Within r2SCAN+rVV10, CsHf6N8 (P-3m1, No. 164) is found to have an incompressibility of 112 GPa.
The (010) facet of Ca3Sc8ThO16 (P21, No. 4) was studied in r2SCAN, where its surface energy per unit area equals 1.12 J m⁻².
KTa(PO4)2 (C2/m, No. 12) was studied in r2SCAN, where its formation energy from the elements equals -2.67 eV atom⁻¹.
Within r2SCAN (on a learned potential's structures, which DFT didn't relax again where its forces were small, with any size correction from that potential's own relaxations), Sr2Ca7N6 (Cm) (ion: Ca, by: vacancy, directions: 1) (remark: here with no correction for the supercell's size) is found to have an activation energy for calcium migration by the vacancy mechanism along the most favourable path of 0.59 eV.
Within r2SCAN, Li8Mn13O32 (R32, No. 155) (remark: the magnetic order is undecided) is found to have a highest magnetic moment on any atom of 2.58 Bohr magnetons, a magnetisation μ0M of 0.77 T, a Fermi-level spin polarization magnitude of 100 % and an E(lowest non-FM order) − E(FM) of 2 meV per magnetic atom.
Within G0W0@r2SCAN, SrBi2O6 (P-31m, No. 162) (start: r²SCAN) is found to have a minimum direct G0W0 band gap (r2SCAN starting point) of 3.51 eV and a lowest direct bandgap relative to the fundamental bandgap (one-shot GW from r2SCAN) of 0.20 eV.
As measured, HfTiO4 (orthorhombic, Pbcn) has an optical gap of 3.42 eV (film, annealed, indirect allowed transition, XPS Hf:Ti 0.38:0.62, optical absorption). Within DD-r2SCANH with spin-orbit coupling, hafnium titanate (HfTiO4) (P2/c, No. 13) is found to have a calculated VBM–CBM gap of 5.39 eV.
Within r2SCAN+rVV10, Nb2PdS4 (R-3m, No. 166) is found to have a volume of 17.6 Å^3/atom.
Fe10Pt17Al3 (C2, No. 5) was studied in r2SCAN, where its magnetic moment equals 1.19 μB/atom.
Within r2SCAN, the (331) facet of cobalt mononitride (CoN) (F-43m, No. 216) is found to have a surface energy per unit area of 1.51 J m⁻².
Within r2SCAN, Ti3CN (P3m1) is found to have a formation energy from the elements of -1.23 eV atom⁻¹.
Within r2SCAN+rVV10, GdAg2RhC16N12 (Pm, No. 6) (remark: the magnetic order is undecided) is found to have a highest magnetic moment on any atom of 6.88 Bohr magnetons, a magnetisation μ0M of 0.17 T and an E(lowest non-FM order) − E(FM) of -1 meV per magnetic atom.
Within r2SCAN, the H_i defect in Fe2Ni3Al (Cmcm, No. 63) is found to have a binding energy Eb of one inserted H atom of -0.19 eV, a V(host + one H atom) − V(host) of 1.0 Å3, a Δμ_tot of the cell upon incorporation of a single H atom of -1.02 Bohr magnetons and a decrease in total magnetic moment on adding one H atom of 1.02 Bohr magnetons.
Sr2(O2)(OH)2 (C2/m, No. 12) was studied in r2SCAN, where its incompressibility equals 37 GPa.
Within r2SCAN, the (110) facet of Fe2IrAl2 (I4/mmm, No. 139) is found to have an electron work function of 4.87 eV.
Cr5B6 (Cmmm, No. 65) was studied in r2SCAN, where its volume equals 8.1 Å^3/atom.